[DFT (r2SCAN)] PtZnAl4 (space group I41/amd): stiffness matrix element C11 = 155 GPa, stiffness matrix element C12 = 82.6 GPa, stiffness matrix element C13 = 83.5 GPa, stiffness matrix element C33 = 162 GPa, stiffness matrix element C44 = 61.8 GPa, stiffness matrix element C66 = 64.7 GPa